Task: estimate the HSE06 result for a N–vacancy defect pair (N_O–v_O) in α-aluminum(III) oxide (charge 0, spin 1/2, about C1 symmetry, nucleus: Al with 5 O at 1.85 to 1.94 Å, with the most spin) (remark: the isotropic part lacks core polarization).
Answer: ²⁷Al isotropic hyperfine coupling constant 211 MHz and axial hyperfine coupling constant b of ²⁷Al with A∥ = a + 2b 16.3 MHz